Computed values

compound & space group & system & method & remark & result \\
\hline
InGaZnO$_4$ (amorphous) & - & O atom (bonded to 2 In, 1 Ga and 1 Zn; 2.92 Å from the defect) at an O vacancy holding one H (charge +1; as H on metal; the missing O was bonded to 3 In and 1 Ga; nearest metals Ga at 1.9 Å, In at 2.2 Å, In at 2.4 Å, In at 2.6 Å and Ga at 3.6 Å) & r²SCAN & not checked against measurements; a learned potential made the glass; without the cell's charged background, about 0.2 eV higher per unit of positive charge; with the core hole its sign may differ & initial-state O 1s core-level binding energy shift relative to the O average in the defect-free film 0.47 eV; O 1s binding energy shift in the initial-state approximation, relative to the same atom without the defect 0.09 eV \\
methylated amorphous SiO$_2$ with 2.8 × 10¹⁴ Si-CH$_3$/cm² and 1.4 × 10¹⁴ OH/cm² (SiOCH model) & - & reaction Ru(dmbd)(CO)3 → Ru(dmbd)(CO)2* + CO (Ru(dmbd)(CO)3 = tricarbonyl(2,3-dimethylbutadiene)ruthenium) at a full inhibitor layer of (dimethylamino)trimethylsilane (bound by SiMe3(NMe2) + H* → SiC3H9* + C2H7N; 0.7 per nm²), 1.45 nm² surface unit cell & HSE06-D3(BJ)//r²SCAN+rVV10 & not checked against measurements; from a constrained structure, not a true saddle; one patch of a glass that a learned potential made; the slab may have a lower form & transition-state level, with the zero of energy at the separated reactants 1.28 eV; E$_{TS}$ − E$_{IS}$, with the adsorbed state as initial state (IS) 1.93 eV; change in transition-state energy on inhibition, inhibited minus uninhibited, most favourable site on each surface 0.33 eV \\
polar orthorhombic (Pca21) ZrO2 & - & (111) film at +2% biaxial strain, lowest unconstrained path found for polarization reversal in 32 formula units & HSE06 on r²SCAN+rVV10 geometries & - & calculated bandgap (at the transition state) 5.80 eV \\
zinc-blende GaAs & F-43m & Pb on Ga's site, charge +1 & HSE & from a small supercell, whose images affect the defect strongly & direction-independent on-site spring constant k of lead 10.8 eV/Å² \\
4H-SiC (P63mc) with B on 1.56% of the Si sites (7.6×10²⁰ cm⁻³) & - & periodic array of neutral dopants, site beside 4 C (hexagonal), at the undoped r2SCAN lattice, site symmetry 3m, no spin-orbit coupling & HSE06 on r²SCAN geometries & this method missed its lab check; another form is close in energy, and other methods may prefer it & calculated energy gap change of the dopant-free host with an equal number of holes in a homogeneous neutralizing background -0.021 eV; conductivity effective mass of the undoped host with an equal hole concentration in jellium 1.02 m_0; unscreened Drude plasma frequency of the pure host with equivalent jellium-compensated hole doping 1.01 eV \\
α-aluminum oxide & - & Al-site Cu, charge +1, spin 1/2, about C1 symmetry, nucleus: Al with 6 O at 1.84 to 1.96 Å, 2.81 Å from the atom with the most spin & HSE & the isotropic part lacks core polarization & principal ²⁷Al hyperfine coupling of smallest magnitude -6.52 MHz; ²⁷Al principal hyperfine constant A$_{ii}$ (middle in magnitude) -7.65 MHz; largest-magnitude principal value of the ²⁷Al hyperfine tensor -8.58 MHz \\
a-MoO$_3$ with 4.1 OH/nm² (Mo native oxide model) & - & reaction Mo(cht)(CO)3 → Mo(cht)(CO)2* + CO (Mo(cht)(CO)3 = tricarbonyl(cycloheptatriene)molybdenum), at a gas pressure of 10 Pa, in a 1.46 nm² simulation cell & transition-state theory on optB88-vdW//r²SCAN+rVV10 & r2SCAN+rVV10 missed its lab check on sticking probabilities; an electron probably moves on adsorption; an upper limit; from a constrained structure, not a true saddle; one patch of a glass that a learned potential made; with estimated vibrations & Arrhenius activation energy at 250 °C, relative to the adsorbed state 0.35 eV; log10 of the forward rate constant from the adsorbed state (s⁻¹) at 250 °C 8.5 \\
reactant complex of the gas-phase ligand exchange Si(CH3)3(N(CH3)2) + BH3 → SiH(CH3)3 + BH2N(CH3)2 & - & calculated as a singlet & ωB97X-D3(BJ) & - & Si–N distance (bond broken in the reaction) 1.83 angstrom; MBO of the Si–N bond that breaks in the reaction 0.83; B–H distance (bond broken in the reaction) 1.22 angstrom; MBO of the B–H bond that breaks in the reaction 0.94; Si-H bond distance (bond that forms during the reaction) 2.87 angstrom; Mayer bond index of the Si-H bond that the reaction creates 0.00 \\
CuI (110) surface & - & reaction Cu(CO)* + I* → Cu vacancy + CuI(CO)(g) at a top Cu atom (originally bonded to 3 I), surface unit cell of 1.52 nm² & ωB97M-V//r²SCAN+rVV10 & not checked against measurements; includes a rearrangement of the surface; the vacancy's form may be peculiar to r2SCAN+rVV10 & desorption energy of the volatile etch product 3.07 eV \\
wurtzite GaN alloyed with Ca and Ti at 8.33% and 8.33% of the cation sites, respectively & - & (0001) film, ε$_{xx}$ = ε$_{yy}$ = -2%, single SQS cell (Ga$_{40}$Ca$_4$Ti$_4$N$_{48}$), single ferroelectric domain & DFT-LDA & the same calculation in r2SCAN+rVV10 missed its lab check & out-of-plane d$_{33}$,f of a substrate-clamped film 2.55 pm/V \\
an isolated pair of neutral Ar and Nb atoms & - & lowest electronic state found, classical scattering by the repulsive part of the potential, by centre-of-mass energy & scalar-relativistic r²SCAN & not checked against measurements & elastic momentum-transfer cross section Q$_m$ at 100 eV 4.18 Å²; elastic momentum-transfer cross section Q$_m$ at 300 eV 2.48 Å²; elastic momentum-transfer cross section Q$_m$ at 1000 eV 1.25 Å²; elastic momentum-transfer cross section Q$_m$ at 3000 eV 0.598 Å² \\
amorphous phase of In$_2$O$_3$ & - & reaction In-O + H2O → In-OH + H-O of one molecule with one In-O bond, at one 2.07 Å bond selected for low transition-state and product energies, attacked In coordinated by 5 O, leaving O by 3 In, In–O–In angles of 90° and 143° to the breaking bond & r²SCAN+rVV10 & a learned potential made the glass; other bonds change too; rough, as the saddle's unstable mode wasn't resolved; the attacked bond doesn't fully break; a higher saddle may lie on the way & zero-point correction to E$_{TS}$, with the free gas and the empty glass as reference 0.05 eV \\
InGaZnO4 (R3m) with Ta on 6.25% of the In sites (7.7×10²⁰ cm⁻³) & - & crystal with Ga and Zn in separate layers, periodic array of neutral dopants, at the undoped r2SCAN lattice, no spin-orbit coupling & r²SCAN & not checked against measurements & mean energy of the second-lowest Ta d level in the conduction band (above the valence band edge) 3.60 eV; bottom of the second-lowest Ta d level in the conduction band (above the valence band edge) 3.47 eV; top of the second-lowest Ta d level in the conduction band (above the valence band edge) 3.83 eV; filling of the second-lowest Ta d level in the conduction band 0.0 %; share on Ta of the second-lowest Ta d level in the conduction band 57 % \\
reaction AlH3* + CuI* → AlH3I* + Cu* on Cu(111) & - & - & harmonic transition-state theory on RPBE//rev-vdW-DF2 & close to its periodic image, so may depend on the cell's size; the barrier may be too low, as DFT didn't follow the whole path; a lower minimum lies just before the saddle; no saddle was found on the path & log10 of the forward rate constant in s⁻¹ at 200 °C, per site at unit coverages 9.4; log10 of the forward rate constant in s⁻¹ at 300 °C, per site at unit coverages 10.1; log10 of the forward rate constant in s⁻¹ at 400 °C, per site at unit coverages 10.6 \\
the aqueous oxidation of the Si-Si bond of Si(OH)3-SiH3 (a cluster model of silicon) by Br2 & - & 3 further explicit waters, etchant at 1 mol/L, one-step oxidation & LC-ωPBE-D3(BJ)/SMD//B3LYP-D4 & this method missed its lab check & Gibbs energy of the transition state relative to the separated reactants (2 Si-Br bonds form, Si-Si breaks and Br-Br breaks, 25 °C) 94.7 kJ/mol; G$_{rel}$ of the product complex (25 °C, reference: infinitely separated reactants) -337.0 kJ/mol \\
gas-phase OH⁺ formation via e⁻ + MgH(OH) → MgH + OH⁺ + 2e⁻ & - & - & CCSD(T)//ωB97X-D3(BJ) & not checked against measurements & thermodynamic threshold energy at 0 K 17.75 eV \\